Simulation summary

formula	symmetry	system	functional	result
monoclinic lithium monoarsenide	P2_1/c, #14	V_As (q = 0) (site 1 of 2), 32 atoms per supercell	PBEsol	calculated E_gap (HOMO-LUMO) 0.000 eV
rhombohedral KNa2Au3P2	R-3m, #166	V_P (q = 0), pure-element reservoirs, 32-atom supercell	PET-OMat-S+D3(BJ) (machine-learned potential)	E_f 1.7 eV